DFT results

crystal	symmetry	system	theory	result
CsGeI₂Br	Pmmm	[100] axis strained uniaxially by -2%	GGA-PBE	longest Br–X distance (X = first-shell neighbor) 2.767 Å; mean transverse normal strain 0.360 %
CuAsBr₄	C2/m	at 1 GPa	PBE+D3(BJ)	longest Br–X distance (X = first-shell neighbor) 2.765 Å; volumetric strain -4.737 %
α-selenium monobromide	-	biaxially strained by -0.8% in the (010) plane	rev-vdW-DF2	longest Br–X distance (X = first-shell neighbor) 2.468 Å; strain perpendicular to the (010) plane 0.380 %
In2BrI	Cm	-2% biaxial strain in the (001) plane	LDA	longest Br–X distance (X = first-shell neighbor) 3.265 Å; strain perpendicular to the (001) plane 2.200 %
ordered CsCl₀.₅Br₀.₅	C2/m	biaxially strained by +1.6% in the (001) plane	GGA-PBE	longest Br–X distance (X = first-shell neighbor) 3.712 Å; strain perpendicular to the (001) plane -1.263 %
MnTiO₂Br₂	Pmm2	[100] axis strained uniaxially by +1%	rev-vdW-DF2	longest Br–X distance (X = first-shell neighbor) 2.610 Å; mean transverse normal strain -0.268 %
CdHgPBr	Pmm2	[010] axis strained uniaxially by +1%	GGA-PBEsol	longest Br–X distance (X = first-shell neighbor) 3.074 Å; mean transverse normal strain -0.358 %
PtBrCl	Cc	biaxially strained by +1% in the (010) plane	rev-vdW-DF2	longest Br–X distance (X = first-shell neighbor) 2.440 Å; strain perpendicular to the (010) plane -0.777 %
BeBr2	Ibam	+1.5% uniaxial strain along [001]	PBE+D3(BJ)	longest Br–X distance (X = first-shell neighbor) 2.193 Å; mean transverse normal strain -0.296 %
Rb3Ge3Br2ClI6	Cm	-1.5% biaxial strain in the (001) plane	GGA-PBEsol	longest Br–X distance (X = first-shell neighbor) 2.555 Å; strain perpendicular to the (001) plane 1.765 %
ordered LiCl₀.₈Br₀.₂	Immm	at 2.5 GPa	GGA-PBEsol	longest Br–X distance (X = first-shell neighbor) 2.605 Å; volumetric strain -6.231 %
CsCaI₂Br	Pmmm	biaxially strained by -2% in the (001) plane	GGA-PBEsol	longest Br–X distance (X = first-shell neighbor) 2.718 Å; strain perpendicular to the (001) plane 1.318 %
NbCl₂Br₂	Cm	at 3 GPa	PBE+D3(BJ)	longest Br–X distance (X = first-shell neighbor) 2.647 Å; volumetric strain -11.38 %
Ru₂PS₂Br	P2₁	biaxially strained by +1.5% in the (001) plane	LDA	longest Br–X distance (X = first-shell neighbor) 2.692 Å; strain perpendicular to the (001) plane -0.652 %
demicheleite-(Br) (bismuth sulfobromide)	-	[001] axis strained uniaxially by +1.2%	PBE+D3(BJ)	longest Br–X distance (X = first-shell neighbor) 3.048 Å; mean transverse normal strain -0.345 %
YTlBr₄	Cmmm	[001] axis strained uniaxially by +1.5%	GGA-PBEsol	longest Br–X distance (X = first-shell neighbor) 2.835 Å; mean transverse normal strain -0.486 %